DFT results

| Formula | Symmetry | Case | Method | Mean nearest-neighbour (NN) spacing [Å] | Smallest first-neighbour distance of iodine [Å] | Longest I–X distance (X = first-shell neighbor) [Å] |
|---|---|---|---|---|---|---|
| Pt2IBr3 | P1 | -3% biaxial strain in the (001) plane, other dimensions held | r2SCAN | 2.468 | 2.565 | 2.614 |